Calculated properties

Task: estimate the optB88-vdW//rev-vdW-DF2 result for the reaction AlH2(EtCp)* → AlH2* + (EtCp)* on Al-terminated NiAl(100) (remark: the same calculation in rev-vdW-DF2 missed its lab check; the barrier may be far too high, as the top wasn't joined to the reactant; no saddle, as the path falls straight to the products).
Answer: energy of the highest point on the proposed path relative to the gas-phase reactant -3.20 eV